Calculated properties

Task: estimate the DFT (r2SCAN) result for monoclinic NbRu<sub>3</sub>O<sub>8</sub> [C2/m] (under 5 GPa pressure).
Answer: first-shell Nb bond distance (max.) 1.987 Å and (V − V<sub>0</sub>)/V<sub>0</sub> -1.803 %

Task: estimate the DFT (r2SCAN) result for orthorhombic NbNiSi<sub>3</sub> [Cmmm] (under uniaxial strain of +1.6% in the [001] direction).
Answer: first-shell Nb bond distance (max.) 3.341 Å and average lateral strain -0.367 %

Task: estimate the DFT (r2SCAN) result for orthorhombic NbTa<sub>5</sub>Mo<sub>6</sub> [Immm] (under 3 GPa pressure).
Answer: first-shell Nb bond distance (max.) 2.772 Å and (V − V<sub>0</sub>)/V<sub>0</sub> -1.232 %

Task: estimate the DFT (r2SCAN) result for monoclinic GaNbO<sub>4</sub> [C2/m] (ε<sub>biax</sub> = +3% in the (001) plane).
Answer: first-shell Nb bond distance (max.) 2.266 Å and perpendicular strain ε<sub>⊥</sub> along the (001) normal -1.929 %

Task: estimate the DFT (r2SCAN) result for ZrW2NbC4 [C2/m] (+0.8% biaxial strain in the (001) plane).
Answer: first-shell Nb bond distance (max.) 2.295 Å and perpendicular strain ε<sub>⊥</sub> along the (001) normal -0.478 %

Q: What does DFT (r2SCAN) give for TiNb3Ga4 [Pmm2]?
A: The first-shell Nb bond distance (max.) is 3.185 Å.

Q: What does DFT (r2SCAN) give for orthorhombic TaNbB<sub>3</sub> [Amm2] (under uniaxial strain of +1% in the [010] direction)?
A: The first-shell Nb bond distance (max.) is 2.551 Å and the average lateral strain is -0.245 %.

Q: What does DFT (r2SCAN) give for orthorhombic TaNb<sub>11</sub> [Immm] (ε<sub>biax</sub> = -1% in the (010) plane)?
A: The first-shell Nb bond distance (max.) is 2.910 Å and the perpendicular strain ε<sub>⊥</sub> along the (010) normal is 1.299 %.